crystal; case; theory; remark; result
clean (010) face of orthorhombic NiSi (Pnma, shortest axis b); "surface Ni atom (bonded to H and 4 Si, and to Si of the adsorbate; 0.2 Å above the adsorbate-free surface's top heavy atom) beside reacted trisilylamine (split into H7NSi3 (on Ni and Si), H (on Si) and H (on Ni)), adsorbed at an areal density of 0.89/nm²"; PBEsol ΔSCF on r²SCAN+rVV10 geometries; "its lab check passed, but had no case like this; the thin slab distorts; the surface is metastable, as it has a lower form; its calibration, in a metal, may not carry over; other products may be lower"; binding energy Eb of the nickel 2p3/2 level with respect to the Fermi energy after calibration to one experimental line 853.74 eV
bare (110) face of NiAl; "surface Ni atom (bonded to 6 Al and 4 Ni, and to C of the adsorbate; 0.1 Å below the adsorbate-free surface's top heavy atom) beside reacted acetic acid (split into C2H3O (on Al and Ni) and OH (on Al and Ni)), adsorbed at an areal density of 1.08/nm²"; PBEsol ΔSCF on r²SCAN+rVV10 geometries; "its lab check passed, but had no case like this; other products may be lower"; "binding energy Eb of the nickel 2p3/2 level with respect to the Fermi energy after calibration to one experimental line 853.42 eV; Ni 2p3/2 chemical shift referenced to the substrate's own Ni 2p3/2 line 0.55 eV"